1. tribarium tungstate (Fm$\bar{3}$m): DFT-r2SCAN electron effective mass 0.71 m_e